Formula; Space group; Method; Bulk modulus B0 [GPa]; experimental value
diamond cubic Si; Fd-3m; GFN1-xTB (tight binding); 84; bulk modulus = 97.9 GPa (diamond anvil XRD)